Computed values

formula	space group	case	experimental value	method	remark	result
Pd5Bi2 intermetallic	C2/m	-	-	r2SCAN+rVV10	-	calculated energy gap 0.0 eV
calcium yttrium sulfide Ca3Y4S8	R-3m	-	-	DFT-r2SCAN	-	volume per atom 23 Å³ per atom
chalcopyrite AgGaSe2	I-42d	-	density = 5.84 g/cm³ (chalcopyrite, X-ray), cohesive energy = 3.651 eV per atom (mass spectrometry)	r2SCAN+rVV10	-	density 5.68 g/cm^3; formation energy with respect to competing phases -29 meV per atom; cohesive energy 3.40 eV/atom
lithium magnesium gallium oxide LiMg6GaO8	P4/mmm	-	-	r2SCAN (on a learned potential's structures, which DFT didn't relax again where its forces were small, with any size correction from that potential's own relaxations)	-	copper interstitial migration energy along the most favorable pathway 2.048 eV
manganese niobium nitride Mn31NbN32	I4/mmm	-	-	DFT-r2SCAN	-	calculated energy gap 0.0 eV
Ca2SiN2	P42/mbc	(001)-oriented surface	-	DFT-r2SCAN	-	surface formation energy 0.7 J/m²
cadmium indium fluoride CdInF5	C2/c	(110)-oriented surface	-	DFT-r2SCAN	-	IP 9.3 eV
ScIrSb	F-43m	-	-	r2SCAN+rVV10	-	volume per atom 21 Å³ per atom
zirconium titanium arsenide ZrTiAs	I4/mmm	(112)-oriented surface	-	r2SCAN+rVV10	-	workfunction 3.9 eV
CdAg2SiSe3S	Cm	Mg_Si center	-	r2SCAN+rVV10, against HSE06's band edges	-	acceptor CTL w.r.t. VBM 0.40 eV; trap depth of the deepest defect level, relative to the nearest band edge 0.40 eV; photon energy ħω_max at the maximum of the defect emission band 0.00 eV; classical barrier for nonradiative carrier capture 0.13 eV
sodium aluminum telluride NaAlTe2	I4/mcm	-	-	r2SCAN+rVV10	-	volume per atom 29 Å³ per atom
BaAu2Zn2 intermetallic	I4/mmm	(112)-oriented surface	-	r2SCAN+rVV10	-	workfunction 3.3 eV
sodium strontium tantalum oxide NaSr3TaO6	R-3c	-	-	DFT-r2SCAN	-	G-modulus 58 GPa; elastic modulus (E) 146 GPa
SrLa8Ir4 intermetallic	C2/m	-	-	DFT-r2SCAN	-	density 7.00 g/cm^3; formation energy with respect to competing phases 5 meV per atom; cohesive energy 5.38 eV/atom; DOS at the Fermi level 0.81 per eV per atom
Si2Se	Cmcm	v_Se^{0} center, selenium chemical potential at its upper limit	-	DFT-r2SCAN	-	formation enthalpy 2.6 eV
Ca2Al2O5	Ima2	-	-	DFT-HSE06	-	calculated energy gap 5.3 eV
Te3SeO8	P-1	-	-	HSE06+D3	-	calculated energy gap 4.0 eV
tungsten nickel boride W2Ni21B6	Fm-3m	-	-	DFT-r2SCAN	-	net magnetization 0.0 Bohr magnetons per atom
Hf2NbTl intermetallic	Cmcm	-	-	DFT-r2SCAN	-	net magnetization 0.0 Bohr magnetons per atom
Hf4Re3Al intermetallic	Pmmm	(011)-oriented surface	-	DFT-r2SCAN	-	surface formation energy 2.7 J/m²
yttrium indium nitride Y3InN2	P63/mmc	-	-	DFT-r2SCAN	-	area-weighted mean surface energy from the Wulff construction 1.23 J/m²; largest {hkl} Wulff area fraction 45 %; flatness of the equilibrium crystal habit 1; degree of elongation of the equilibrium particle shape 1.4; equilibrium crystal shape (ECS) sphericity Ψ 0.92; energy of formation for a particle 5 nanometres in size -1.280 eV/atom
rubidium molybdenum fluoride Rb2MoF8	Pnma	(011)-oriented surface	-	HSE06, as a correction to r2SCAN+rVV10	about 0.4 eV more on a face of like energy; the crystal distorts in a learned potential	ionization energy I from DFT-HSE06 8.88 eV; electron affinity χ of the lowest-energy surface calculated with HSE06 4.55 eV
platinum vanadium oxide PtVO4	I41md	-	-	DFT-r2SCAN	-	largest local moment 0.84 μB; saturation magnetic polarisation Js 0.00 T; ferromagnetic stabilization energy relative to the lowest competing magnetic order -6 meV per magnetic atom
HfZrIr intermetallic	Fmmm	(120)-oriented surface	-	DFT-r2SCAN	-	surface formation energy 2.0 J/m²